Calculated properties

AlP (F-43m) with Si replacing 3.12% of the P atoms (7.6×10²⁰ cm⁻³), ordered neutral dopants, r2SCAN lattice parameters of the pristine host, site symmetry -43m, spin-orbit coupling neglected by HSE06 on r2SCAN geometries (remark: not checked against measurements; another form is close in energy, and other methods may prefer it; its carriers are neither clearly free nor bound; the valence band edge is ill-defined) -> calculated ⟨E⟩ − Ev of the minority-spin impurity band in the bandgap 0.38 eV, calculated E_bottom(in-gap impurity band, minority spin) − E_VBM 0.20 eV, calculated top of the spin-down (minority) in-gap impurity band, referenced to the valence band top 0.46 eV, filling fraction of the minority-spin dopant-induced band in the bandgap 50 %, dopant (Si) contribution to the spin-minority defect band in the gap 22 %, contribution of the atoms neighboring Si to the minority-spin in-gap impurity band 16 %